Simulation summary

MPB, on r²SCAN with the gap of HSE06 run on eulytine (bismuth orthosilicate) finished: short-wavelength limit of anomalous group-velocity dispersion in a waveguide = 642 nm
r²SCAN+rVV10 run on indium telluride InTe3 (space group Cmcm) finished: cell volume per atom = 30.7 Å³ per atom
DFT (r2SCAN) run on platinum(II) sulfide (space group P6_222), (11-20) surface plane finished: surface formation energy = 0.49 J/m²
r²SCAN+rVV10 run on AsLu2Te (space group R-3m) finished: total magnetic moment per atom = 0.00 μB per atom
r²SCANh, of the electrons alone, at long wavelengths run on BiNbO7PbZr (space group P4_1) finished: index of refraction = 2.284, birefringence magnitude = 0.048
DFT (PBEsol) run on CN2OSc4 (space group P-3m1) finished: density ρ = 4.29 g cm⁻³, formation energy ΔEcp relative to the most competing phases = 44 meV/atom, total density of states (TDOS) at EF = 0.16 per eV per atom
r²SCAN+rVV10 run on B5Sc3Si (space group R32) finished: heat of formation = -0.83 eV atom⁻¹
DFT (r2SCAN) run on CaMoO6SrV (space group Pc) finished: maximum local magnetic moment = 1.40 μB, saturation magnetization = 0.00 T, energy gain of the FM state over the most stable alternative spin configuration = -154 meV per magnetic atom
DFT (PBEsol) run on Pt-Ga compound Pt3Ga2 (space group R-3c) finished: total magnetic moment per atom = 0.00 μB per atom
evGW0 from r²SCAN run on indium aluminum nitride In2AlN3 (space group Cmc2_1) finished: smallest direct gap from eigenvalue self-consistent GW0 = 2.30 eV
the Bethe-Salpeter equation for an X-ray absorption spectrum (on r²SCAN's bands) run on SiS2F12 (space group R-3m) finished: BSE absorption cross-section at the first S K-edge peak = 1.53 Mb
DFT (r2SCAN) run on ordered Ge0.125Si0.875O2 (space group P3_121), (0001) surface plane (remark: perhaps lowered by a distortion) finished: surface formation energy = 2.40 J/m²